Calculated properties

Calculations on alpha-V4As3 in Cmcm with r2SCAN yield a states at the Fermi level per eV per atom of its element (V 3d) of 0.78, a states at the Fermi level per eV per atom of its element (As 4s) of 0.007 and a states at the Fermi level per eV per atom of its element (As 4p) of 0.097.

Calculations on TmWO4Br in P-1 with r²SCAN shifted to the HSE06 gap yield a refractive index at 589 nm (at 16° from b) of 1.95, a refractive index at 589 nm (at 21° from a) of 2.01 and a refractive index at 589 nm (perpendicular to the ab plane) of 2.05.

With r²SCAN+U, we obtain for the copper platinum tungsten oxide CuPtWO6 in Pc a Neel temperature of 13 K, a mean field temperature of 20 K, a Curie Weiss temperature of -13 K, a magnon bandwidth of 11 meV, a fastest magnon speed of 6.0 km/s and a slowest magnon speed of 3.2 km/s.

Calculations on Hf4Zn2Al5 intermetallic in P2/m with r2SCAN yield a volume of 17.8 Å³ per atom.